Computed values

At the DD-PBE0 on HSE06 geometries level, As on Si's site next to B on Si's site in α-quartz SiO2 (P3221) (charge +1, spin 1/2, about C1 symmetry, nucleus: As with 4 O at 1.66 to 1.68 Å, part of the defect, 3.92 Å from the atom with the most spin) (remark: HSE06, which gave the structure, may spread the hole too far; the isotropic part lacks core polarization) shows an isotropic part of the ⁷⁵As hyperfine interaction of -7.55 MHz and a ⁷⁵As anisotropic hyperfine constant b (A∥ = a + 2b) of -0.10 MHz. At the r2SCAN on HSE06 geometries level, the N_As-Va_Ga complex in gallium arsenide (charge -1, spin 1, about Cs symmetry, nucleus: As with 3 Ga at 2.44 to 2.46 Å, with the most spin, mean of 2 alike) (remark: the isotropic part lacks core polarization; in a test radical the isotropic part was over 25% off the all-electron value) shows an isotropic part of the ⁷⁵As hyperfine interaction of 179 MHz and a ⁷⁵As anisotropic hyperfine constant b (A∥ = a + 2b) of 65.7 MHz.